MACE-MPA-0+D3(BJ) (machine-learned potential) predicts that a sheet of Ge6As5P has a mixing enthalpy ΔH_mix with respect to GeP and GeAs in the same 2D structure of 1.098 meV atom⁻¹.